[DFT (PBE)] Sr3Ti2ZrO9 (P4/mmm), at 8 GPa: volume per atom = 12.5 Å³/atom